Compound & System & Functional & Remark & C_Q(¹⁷O) [MHz] \\
\hline
a-InGaZnO$_{4}$ obtained at a quenching rate of 3 K ps⁻¹ & O atom (bonded to 1 In and 3 Zn; 2.85 Å from the defect) at an O vacancy holding two H (charge 0; as two H on metals; the missing O was bonded to 1 In, 1 Ga and 1 Zn; nearest metals Zn at 2.1 Å, In at 2.1 Å, Zn at 2.7 Å, Ga at 3.0 Å and Ga at 3.1 Å) & LAK on r²SCAN geometries & such values missed their lab check; a learned potential made the glass & -1.83 \\